MgBeO2 [No. 33]
functional: r²SCAN
shear modulus: 81 GPa
tensile modulus: 209 GPa